First-principles data

crystal & symmetry & system & functional & remark & result \\
\hline
orthorhombic IrSi & Pnma, no. 62 & diffusion of interstitial C, at the highest saddle for diffusion within the (100) plane, C next to 2 Si and 2 Ir & r²SCAN & - & shortest C-Si interatomic distance 1.89 Å; shortest C-Ir interatomic distance 1.90 Å; C offset from the nearest ideal Ir position 1.33 Å; jump length λ of the carbon atom 2.75 Å \\
interstitial C at the asymmetric 61.9° grain boundary (1 -5 5)/(-7 -1 1) (Σ17) in fluorite CoSi2 & - & site ranked 2 of 107 from the most stable by a learned potential, 0.99 solute atoms per nm² & r²SCAN & may depend on the cell's size & d$_{min}$(C-Si) 1.85 Å; C solute Voronoi volume 10.1 Å3 \\
RuSi & Pm-3m & C trapped at a vacancy of Ru, C next to 2 Si and 3 Ru & r²SCAN & - & shortest C-Si interatomic distance 1.77 Å; shortest C-Ru interatomic distance 2.12 Å; d(C–nearest occupied ideal Si site) 1.46 Å; distance from C to the nearest Ru vacancy 2.1 Å \\
interstitial carbon in the asymmetric (2 $\bar{3}$ 5)/($\bar{1}$ 0 $\bar{1}$) boundary with 104° misorientation in MnP-structured NiSi & - & site ranked 104 of 147 from the most stable by a learned potential, 0.79 solute atoms per nm² & r²SCAN & may depend on the cell's size & d$_{min}$(C-Si) 1.89 Å; Bader-analysis charge state of the carbon solute (negative = electrons gained) -1.97 e; C solute Voronoi volume 8.6 Å3 \\
C occupying Si sites at the (113) twin plane in C54 TiSi$_2$ & - & 1.4 solute atoms per nm², with a the shortest axis and c the longest & r²SCAN & - & d$_{min}$(C-Si) 1.95 Å; d$_{min}$(C-Ti) 2.39 Å; Bader-analysis charge state of the carbon solute (negative = electrons gained) -2.53 e; normal expansion relative to the clean grain boundary -0.15 Å \\